Simulation summary

Q: What does LDA on r²SCAN geometries give for slip by 1/2[1-11] on (110) in RuAl (Pm-3m) (under 3% compressive strain along the plane's normal, counting the work against that constant stress) (remark: not checked against measurements)?
A: The γ_us (normal and lateral relaxation) is 1232 mJ/m².

Q: What does PBEsol on r²SCAN geometries give for the γ-line for a rigid shift of 1/2[1-10] on the (111) plane of cubic InAs (indium monoarsenide) (F-43m, no. 216) (in the shuffle set, with 2×10²⁰ free electrons per cm³) (remark: not checked against measurements)?
A: The γ_us (normal relaxation only) is 722 mJ/m².